Computed values

Calculations on Au2PbP2 (gold lead phosphide) [Cmcm, #63] with MACE-MPA-0 (machine-learned potential) (remark: without LO-TO splitting) yield a highest zone-center phonon of 427 cm-1.
Calculations on SnSi5C6 [P3m1] with GFN1-xTB (tight binding) (remark: without LO-TO splitting) yield a highest zone-center phonon of 881 cm-1.
Calculations on Hf2Si2SeS [P4mm] (+0.5% uniaxial strain along [001]) with DFT (PBE) (remark: without LO-TO splitting) yield a highest zone-center phonon of 347 cm-1.
With PET-OMAD-S (machine-learned potential), we obtain for AlScB2N4 [R3m, #160] (remark: without LO-TO splitting) a highest zone-center phonon of 1111 cm-1.